GaIn₃P₂Sb₂ [Cm], under 2 GPa | SG4 | frequency of the lowest Γ-point optical mode (negative values denote imaginary frequencies) 23.21 cm-1
PbCs₂Cl₆ [P3̄m1] | DFT-r2SCAN | frequency of the lowest Γ-point optical mode (negative values denote imaginary frequencies) 42.73 cm-1